First-principles data

1. Ta6Ni3Pt (Amm2): DFT-r2SCAN volumetric mass density 15.53 g cm⁻³, average nearest-neighbor distance 2.664 angstrom, cell parameter a 4.528 angstrom, unit cell dimension b 4.527 angstrom, unit-cell parameter c 15.20 angstrom, mean interatomic distance between nickel and its 9 nearest neighbouring atoms 2.659 angstrom
2. AgCuCdGeSe2S2 (C2): DFT-r2SCAN volumetric mass density 5.241 g cm⁻³, average nearest-neighbor distance 2.368 angstrom, cell parameter a 8.060 angstrom, unit cell dimension b 11.11 angstrom, unit-cell parameter c 5.708 angstrom, conventional-cell β 134.2 °
3. LiAg3O2 (Amm2): DFT-r2SCAN volumetric mass density 7.239 g cm⁻³, average nearest-neighbor distance 2.016 angstrom, cell parameter a 3.082 angstrom, unit cell dimension b 7.808 angstrom, unit-cell parameter c 6.911 angstrom, mean interatomic distance between lithium and its 3 nearest neighbouring atoms 1.854 angstrom [measured: LiAg3O2 (Ibam): density 7.04 g/cm³]
4. zinc nitride fluoride (Zn2NF) (I4_1/amd): DFT-r2SCAN volumetric mass density 6.171 g cm⁻³, average nearest-neighbor distance 2.108 angstrom, cell parameter a 4.131 angstrom, unit-cell parameter c 10.33 angstrom, average nearest-neighbor distance at the 5-coordinate Zn site 2.117 angstrom
5. Pt6SnSb (Fm-3m): DFT-r2SCAN volumetric mass density 17.78 g cm⁻³, average nearest-neighbor distance 2.856 angstrom, cell parameter a 8.078 angstrom, average nearest-neighbor distance at the 12-coordinate Pt site 2.856 angstrom
6. HfIr2Si2 (I4/mmm): DFT-r2SCAN volumetric mass density 13.43 g cm⁻³, average nearest-neighbor distance 2.461 angstrom, cell parameter a 3.956 angstrom, unit-cell parameter c 9.784 angstrom, average nearest-neighbor distance at the 4-coordinate Ir site 2.373 angstrom
7. MgMoCu2 (P4/mmm): DFT-PBEsol volumetric mass density 7.401 g cm⁻³, average nearest-neighbor distance 2.675 angstrom, cell parameter a 2.722 angstrom, unit-cell parameter c 7.488 angstrom, average nearest-neighbor distance at the 12-coordinate Cu site 2.698 angstrom
8. Ti2MoCN2 (I4/mmm): DFT-PBEsol volumetric mass density 6.659 g cm⁻³, average nearest-neighbor distance 2.111 angstrom, cell parameter a 3.004 angstrom, unit-cell parameter c 12.80 angstrom, average nearest-neighbor distance at the 6-coordinate Mo site 2.142 angstrom
9. LaIr2Al3 (P6/mmm): DFT-r2SCAN volumetric mass density 9.251 g cm⁻³, average nearest-neighbor distance 2.696 angstrom, cell parameter a 5.530 angstrom, unit-cell parameter c 4.095 angstrom, average nearest-neighbor distance at the 18-coordinate La site 3.358 angstrom
10. AlSn2GeC3N (Pm): DFT-HSE06 volumetric mass density 5.942 g cm⁻³, average nearest-neighbor distance 2.013 angstrom, cell parameter a 5.510 angstrom, unit cell dimension b 3.373 angstrom, unit-cell parameter c 5.821 angstrom, conventional-cell β 90.21 °
11. GaAl4As4Sb (Imm2): DFT-r2SCAN volumetric mass density 4.127 g cm⁻³, average nearest-neighbor distance 2.487 angstrom, cell parameter a 4.087 angstrom, unit cell dimension b 4.089 angstrom, unit-cell parameter c 28.85 angstrom, average nearest-neighbor distance at the 4-coordinate Ga site 2.478 angstrom
12. CsNa2BN2 (I4/mmm): DFT-HSE06 volumetric mass density 3.598 g cm⁻³, average nearest-neighbor distance 2.042 angstrom, cell parameter a 4.495 angstrom, unit-cell parameter c 9.944 angstrom, average nearest-neighbor distance at the 20-coordinate Cs site 3.357 angstrom
13. Co2PbGe2 (P-3m1): DFT-r2SCAN volumetric mass density 9.707 g cm⁻³, average nearest-neighbor distance 2.372 angstrom, cell parameter a 4.482 angstrom, unit-cell parameter c 4.626 angstrom, average nearest-neighbor distance at the 6-coordinate Pb site 2.667 angstrom
14. trititanium tetranitride (Ti3N4) (R-3m): DFT-r2SCAN volumetric mass density 4.780 g cm⁻³, average nearest-neighbor distance 1.992 angstrom, cell parameter a 3.156 angstrom, unit-cell parameter c 24.11 angstrom, mean radius of the first coordination shell around the titanium site 2.036 angstrom
15. Na3EuBi2S6 (C2/m): DFT-PBEsol volumetric mass density 4.927 g cm⁻³, average nearest-neighbor distance 2.825 angstrom, cell parameter a 6.969 angstrom, unit cell dimension b 12.07 angstrom, unit-cell parameter c 7.052 angstrom, conventional-cell β 109.2 °
16. Ca2ZnO2ClBr (I4mm): DFT-r2SCAN volumetric mass density 3.923 g cm⁻³, average nearest-neighbor distance 2.351 angstrom, cell parameter a 3.951 angstrom, unit-cell parameter c 15.88 angstrom, average nearest-neighbor distance at the 4-coordinate Ca site 2.488 angstrom
17. PdCuGa2 (Fm-3m): DFT-r2SCAN volumetric mass density 9.193 g cm⁻³, average nearest-neighbor distance 2.628 angstrom, cell parameter a 6.069 angstrom, average nearest-neighbor distance at the 8-coordinate Ga site 2.628 angstrom
18. AgInGa4S4Se4 (P-42m): DFT-HSE06 volumetric mass density 4.574 g cm⁻³, average nearest-neighbor distance 2.401 angstrom, cell parameter a 5.388 angstrom, unit-cell parameter c 11.83 angstrom, mean interatomic distance between indium and its 4 nearest neighbouring atoms 2.477 angstrom, mean interatomic distance between gallium and its 4 nearest neighbouring atoms 2.375 angstrom
19. WAl2 (Cmcm): DFT-r2SCAN volumetric mass density 8.775 g cm⁻³, average nearest-neighbor distance 2.618 angstrom, cell parameter a 3.709 angstrom, unit cell dimension b 13.19 angstrom, unit-cell parameter c 3.679 angstrom, average nearest-neighbor distance at the 12-coordinate W site 2.793 angstrom
20. In3Ga2Al2As7 (R3m): DFT-r2SCAN volumetric mass density 5.006 g cm⁻³, average nearest-neighbor distance 2.491 angstrom, cell parameter a 4.141 angstrom, unit-cell parameter c 71.19 angstrom, average nearest-neighbor distance at the 4-coordinate As site 2.540 angstrom
21. NbMoCN (R3m): DFT-r2SCAN volumetric mass density 8.250 g cm⁻³, average nearest-neighbor distance 2.140 angstrom, cell parameter a 3.131 angstrom, unit-cell parameter c 15.29 angstrom, average nearest-neighbor distance at the 6-coordinate Mo site 2.232 angstrom
22. MgZnAsI (R-3m): HSE06+D3 volumetric mass density 4.899 g cm⁻³, average nearest-neighbor distance 2.688 angstrom, cell parameter a 4.073 angstrom, unit-cell parameter c 41.28 angstrom, average nearest-neighbor distance at the 6-coordinate Mg site 2.861 angstrom
23. Rb2YScSe2S2 (P2/m): DFT-HSE06 volumetric mass density 3.969 g cm⁻³, average nearest-neighbor distance 2.860 angstrom, cell parameter a 6.999 angstrom, unit cell dimension b 4.047 angstrom, unit-cell parameter c 8.146 angstrom, conventional-cell β 107.2 °
24. MoZnSb (I4mm): DFT-r2SCAN volumetric mass density 9.184 g cm⁻³, average nearest-neighbor distance 2.799 angstrom, cell parameter a 3.416 angstrom, unit-cell parameter c 8.776 angstrom, average nearest-neighbor distance at the 10-coordinate Zn site 2.848 angstrom
25. Al5N4As (I-4m2): DFT-r2SCAN volumetric mass density 3.597 g cm⁻³, average nearest-neighbor distance 1.965 angstrom, cell parameter a 3.252 angstrom, unit-cell parameter c 23.20 angstrom, average nearest-neighbor distance at the 4-coordinate As site 2.349 angstrom
26. Nb4W3Al (Pmmm): DFT-r2SCAN volumetric mass density 11.71 g cm⁻³, average nearest-neighbor distance 2.774 angstrom, cell parameter a 3.277 angstrom, unit cell dimension b 4.508 angstrom, unit-cell parameter c 9.122 angstrom, mean radius of the first coordination shell around the niobium site 2.952 angstrom
27. MgLuYAl (F-43m): DFT-PBEsol volumetric mass density 5.625 g cm⁻³, average nearest-neighbor distance 3.115 angstrom, cell parameter a 7.193 angstrom, average nearest-neighbor distance at the 8-coordinate Lu site 3.115 angstrom
28. InAl2Sb3 (Pmn2_1): DFT-r2SCAN volumetric mass density 4.722 g cm⁻³, average nearest-neighbor distance 2.696 angstrom, cell parameter a 4.456 angstrom, unit cell dimension b 13.40 angstrom, unit-cell parameter c 6.291 angstrom, average nearest-neighbor distance at the 4-coordinate Sb site 2.731 angstrom
29. V4C2AsSe (P-6m2): DFT-r2SCAN volumetric mass density 6.619 g cm⁻³, average nearest-neighbor distance 2.190 angstrom, cell parameter a 3.142 angstrom, unit-cell parameter c 11.20 angstrom, average nearest-neighbor distance at the 3-coordinate V site 2.070 angstrom
30. La4Te3SeS2 (Pm): r2SCAN+D3(BJ) volumetric mass density 5.165 g cm⁻³, average nearest-neighbor distance 3.029 angstrom, cell parameter a 7.730 angstrom, unit cell dimension b 4.465 angstrom, unit-cell parameter c 10.39 angstrom, conventional-cell β 104.1 °
31. Dy2Pt2BiSb (P-4m2): DFT-PBEsol volumetric mass density 12.08 g cm⁻³, average nearest-neighbor distance 2.847 angstrom, mean interatomic distance between antimony and its 4 nearest neighbouring atoms 2.822 angstrom, mean interatomic distance between bismuth and its 4 nearest neighbouring atoms 2.895 angstrom
32. InGa3Al4Sb8 (R3m): DFT-r2SCAN volumetric mass density 4.877 g cm⁻³, average nearest-neighbor distance 2.673 angstrom, cell parameter a 4.391 angstrom, unit-cell parameter c 86.02 angstrom, average nearest-neighbor distance at the 4-coordinate Sb site 2.689 angstrom